First-principles data

According to DFT-r2SCAN, a (331)-oriented half-Heusler HfIrSb surface (Sb-terminated, with Ir beneath and, on the other side, Hf-terminated, with Ir beneath) has a mean E$_{surf}$ of 1.93 J/m2 and a half the trace of the mean surface stress tensor (tensile positive) of 1.7 N/m.

At the DFT-r2SCAN level, a (0001)-oriented trigonal Fe$_{2}$Al surface (space group P$\bar{3}$m1, no. 164) (Fe-terminated, with Fe beneath and, on the other side, Al-terminated, with Fe beneath) shows a mean E$_{surf}$ of 2.51 J/m2 and a half the trace of the mean surface stress tensor (tensile positive) of 0.8 N/m.

According to DFT-r2SCAN, the (001) surface of SrAu2ZnSn (space group I-4m2) (ending in half a plane of Au over Sr and, on the other side, ending in half a plane of Au over ZnSn) has a mean E$_{surf}$ of 0.86 J/m2 and a half the trace of the mean surface stress tensor (tensile positive) of 0.3 N/m.

At the DFT-r2SCAN level, the (130) surface of Pb5ZrTi4O15 (space group Cmm2) (ending in PbO over O and, on the other side, ending in O over TiO) shows a mean E$_{surf}$ of 0.99 J/m2 and a half the trace of the mean surface stress tensor (tensile positive) of 0.9 N/m.

At the DFT-r2SCAN level, a (010)-oriented orthorhombic TiTa$_{3}$B$_{4}$ surface (space group Pmm2, no. 25) (TiTaB$_{2}$-terminated, with Ta$_{2}$B$_{2}$ beneath and, on the other side, Ta$_{2}$B$_{2}$-terminated, with TiTaB$_{2}$ beneath) shows a mean E$_{surf}$ of 4.25 J/m2 and a half the trace of the mean surface stress tensor (tensile positive) of 2.1 N/m.

According to DFT-r2SCAN, a (101)-oriented tetragonal Zr$_{2}$FePdBi$_{2}$ surface (space group I$\bar{4}$2d, no. 122) (terminated by a half-occupied layer of Pd, with ZrBi beneath) has a mean E$_{surf}$ of 1.43 J/m2 and a half the trace of the mean surface stress tensor (tensile positive) of 1.0 N/m.

At the DFT-r2SCAN level, the (101) surface of SrPd2Sb2 (space group P4/nmm) (ending in Sr over Sr and, on the other side, ending in PdSb over PdSb and PdSb) shows a mean E$_{surf}$ of 0.80 J/m2 and a half the trace of the mean surface stress tensor (tensile positive) of 0.8 N/m.

At the DFT-r2SCAN level, a (101)-oriented tetragonal YRu$_{4}$B$_{4}$ surface (space group I4$_{1}$/acd, no. 142) (B-terminated, with Ru, Ru and B beneath and, on the other side, YB-terminated, with B beneath) shows a mean E$_{surf}$ of 2.48 J/m2 and a half the trace of the mean surface stress tensor (tensile positive) of 2.0 N/m.

At the DFT-r2SCAN level, the (110) surface of TbPt4In (space group F-43m) (ending in 2 Pt over TbPt2In and, on the other side, ending in TbPt2In over 2 Pt) shows a mean E$_{surf}$ of 1.36 J/m2 and a half the trace of the mean surface stress tensor (tensile positive) of 1.2 N/m.

According to DFT-r2SCAN, a (110)-oriented C15b LaMgNi$_{4}$ surface (LaMgNi$_{2}$-terminated, with 2 Ni beneath and, on the other side, terminated by 2 Ni, with LaMgNi$_{2}$ beneath) has a mean E$_{surf}$ of 1.56 J/m2 and a half the trace of the mean surface stress tensor (tensile positive) of 1.3 N/m.

According to DFT-r2SCAN, a (101)-oriented tetragonal Fe$_{5}$Al$_{2}$Si surface (space group I4/mmm, no. 139) (terminated by a half-occupied layer of Fe, with Si beneath and, on the other side, terminated by a half-occupied layer of Fe, with Al, Fe and Fe beneath) has a mean E$_{surf}$ of 2.15 J/m2 and a half the trace of the mean surface stress tensor (tensile positive) of 1.5 N/m.

According to r²SCAN+rVV10, the (10-10) surface of Cs3Bi2Br9 (space group P-3m1) (ending in 2 Br over CsBiBr, 2 Br and CsBiBr and, on the other side, ending in CsBr over 2 Br) has a mean E$_{surf}$ of 0.18 J/m2 and a half the trace of the mean surface stress tensor (tensile positive) of 0.1 N/m.

At the DFT-r2SCAN level, the (110) facet of permingeatite (Cu$_{3}$SbSe$_{4}$) (Se-terminated, with 2 Cu beneath and, on the other side, CuSbSe$_{2}$-terminated, with Se beneath) shows a mean E$_{surf}$ of 0.31 J/m2 and a half the trace of the mean surface stress tensor (tensile positive) of 0.6 N/m.

According to DFT-r2SCAN, a (100)-oriented tetragonal TiNb$_{5}$Ir$_{2}$ surface (space group P$\bar{4}$m2, no. 115) (TiNbIr-terminated, with Nb beneath and, on the other side, Nb-terminated, with Nb$_{2}$Ir beneath) has a mean E$_{surf}$ of 2.72 J/m2 and a half the trace of the mean surface stress tensor (tensile positive) of 3.1 N/m.

According to DFT-r2SCAN, a (10$\bar{1}$1)-oriented shandite-type Co$_{3}$Sn$_{2}$S$_{2}$ surface (CoSn-terminated, with S beneath and, on the other side, S-terminated, with Co$_{2}$Sn beneath) has a mean E$_{surf}$ of 1.15 J/m2 and a half the trace of the mean surface stress tensor (tensile positive) of 0.9 N/m.

According to DFT-r2SCAN, a (010)-oriented orthorhombic Ca$_{3}$MgO$_{4}$ surface (space group Pmmm, no. 47) (CaMgO$_{2}$-terminated, with Ca$_{2}$O$_{2}$ beneath and, on the other side, Ca$_{2}$O$_{2}$-terminated, with CaMgO$_{2}$ beneath) has a mean E$_{surf}$ of 0.78 J/m2, an E$_{CBM}$ − E$_{SS}$ (lowest unoccupied surface state) of 1.29 eV and a half the trace of the mean surface stress tensor (tensile positive) of 2.1 N/m.

At the DFT-r2SCAN level, a (11$\bar{2}$1)-oriented hexagonal TbPdAl surface (space group P$\bar{6}$2m, no. 189) (terminated by 2 Pd, with 2 Tb beneath and, on the other side, Al-terminated, with Pd beneath) shows a mean E$_{surf}$ of 1.30 J/m2 and a half the trace of the mean surface stress tensor (tensile positive) of 1.0 N/m.

At the DFT-r2SCAN level, a (110)-oriented monoclinic Cu$_{2}$ZnSiSe$_{3}$S surface (space group Cm, no. 8) (terminated by a half-occupied layer of Zn, with Se beneath) shows a mean E$_{surf}$ of 0.50 J/m2 and a half the trace of the mean surface stress tensor (tensile positive) of -0.1 N/m.

According to DFT-r2SCAN, the (0001) surface of YPd2Al (space group P63/mmc) (ending in Y over Pd and, on the other side, ending in Pd over Al) has a mean E$_{surf}$ of 1.38 J/m2 and a half the trace of the mean surface stress tensor (tensile positive) of 0.7 N/m.

At the DFT-r2SCAN level, a (100)-oriented tetragonal NbPd$_{3}$Zn$_{2}$ surface (space group P4/mmm, no. 123) (NbZn$_{2}$-terminated, with 3 Pd beneath and, on the other side, terminated by 3 Pd, with NbZn$_{2}$ beneath) shows a mean E$_{surf}$ of 2.01 J/m2 and a half the trace of the mean surface stress tensor (tensile positive) of 1.6 N/m.

At the r²SCAN+rVV10 level, a (01$\bar{1}$)-oriented triclinic BOS surface (space group P1, no. 1) (O-terminated, with O and 2 B beneath and, on the other side, terminated by 2 S, with 2 B beneath) shows a mean E$_{surf}$ of 0.17 J/m2 and a half the trace of the mean surface stress tensor (tensile positive) of 0.0 N/m.

At the DFT-r2SCAN level, the (111) surface of TaFeCoGa (space group F-43m) (ending in 0.25 Co (out of Co) over Ta and, on the other side, ending in 0.75 Co (out of Co) over Ga) shows a mean E$_{surf}$ of 2.84 J/m2 and a half the trace of the mean surface stress tensor (tensile positive) of 2.2 N/m.

At the r²SCAN+rVV10 level, a (11$\bar{2}$0)-oriented trigonal Zr$_{5}$Te$_{6}$ surface (space group P$\bar{3}$m1, no. 164) (Zr-terminated, with 2 Zr beneath and, on the other side, Zr$_{3}$Te$_{6}$-terminated, with Zr beneath) shows a mean E$_{surf}$ of 1.01 J/m2 and a half the trace of the mean surface stress tensor (tensile positive) of 0.4 N/m.

According to DFT-r2SCAN, a (031)-oriented orthorhombic MgTa$_{2}$S$_{4}$ surface (space group Imm2, no. 44) (S-terminated, with TaS beneath and, on the other side, S-terminated, with Ta beneath) has a mean E$_{surf}$ of 1.00 J/m2 and a half the trace of the mean surface stress tensor (tensile positive) of 1.3 N/m.

According to r²SCAN+rVV10, a (10$\bar{1}$4)-oriented rhombohedral ordered Sn$_{0.5}$Ge$_{0.5}$Te surface (space group R3m, no. 160) (Ge-terminated, with Te beneath and, on the other side, Sn-terminated, with Te beneath) has a mean E$_{surf}$ of 0.47 J/m2 and a half the trace of the mean surface stress tensor (tensile positive) of 0.4 N/m.

At the DFT-r2SCAN level, a (001)-oriented tetragonal Sc$_{3}$C$_{4}$ surface (space group P4/mnc, no. 128) (terminated by 4 Sc, with C beneath and, on the other side, C-terminated, with Sc$_{5}$C$_{4}$ beneath) shows a mean E$_{surf}$ of 1.78 J/m2 and a half the trace of the mean surface stress tensor (tensile positive) of 2.9 N/m.

At the DFT-r2SCAN level, the (111) facet of cubic YB$_{12}$ (yttrium dodecaboride) (space group Fm$\bar{3}$m, no. 225) (terminated by 6 B, with 3 B beneath and, on the other side, terminated by 3 B, with Y beneath) shows a mean E$_{surf}$ of 3.05 J/m2 and a half the trace of the mean surface stress tensor (tensile positive) of 0.8 N/m.

At the DFT-r2SCAN level, a (113)-oriented orthorhombic Mo$_{3}$Cr$_{2}$MnB$_{4}$ surface (space group Amm2, no. 38) (Cr-terminated, with MoB$_{2}$ beneath and, on the other side, MoB-terminated, with B beneath) shows a mean E$_{surf}$ of 2.86 J/m2 and a half the trace of the mean surface stress tensor (tensile positive) of 2.2 N/m.

At the DFT-r2SCAN level, a (100)-oriented tetragonal Sc$_{4}$Pd$_{3}$Zn surface (space group P4/mmm, no. 123) (terminated by 4 Sc, with Pd$_{3}$Zn beneath and, on the other side, Pd$_{3}$Zn-terminated, with 4 Sc beneath) shows a mean E$_{surf}$ of 1.68 J/m2 and a half the trace of the mean surface stress tensor (tensile positive) of 1.0 N/m.

According to DFT-r2SCAN, the (100) surface of spinel ZnCr2S4 (space group Fd-3m) (ending in half a plane of Zn over 2 S) has a mean E$_{surf}$ of 0.87 J/m2, an energy of filled surface states above the top of the valence band of 0.68 eV and a half the trace of the mean surface stress tensor (tensile positive) of -0.2 N/m.

According to DFT-r2SCAN, a (111)-oriented orthorhombic Bi$_{3}$PdO$_{7}$ surface (space group C222$_{1}$, no. 20) (O-terminated, with O and Pd beneath and, on the other side, O-terminated, with Bi beneath) has a mean E$_{surf}$ of 0.55 J/m2 and a half the trace of the mean surface stress tensor (tensile positive) of 0.6 N/m.

At the DFT-r2SCAN level, the (211) surface of LaRu4P12 (space group Im-3) (ending in P over P and LaRu2 and, on the other side, ending in P over P, P and Ru2P2) shows a mean E$_{surf}$ of 1.75 J/m2 and a half the trace of the mean surface stress tensor (tensile positive) of 0.5 N/m.